According to DFT (PBEsol), the (101) In3 Sc2 Sr1 surface (space group P4/mmm) (10.4 Å thick layer) has a work function of 3.4 eV.